First-principles data

Task: estimate the LDA result for Hf3VAlSi3 (No. 6).
Answer: formation energy -0.66 eV per atom

Task: estimate the PBE result for Mg10TlCd (No. 5).
Answer: formation energy -0.03 eV per atom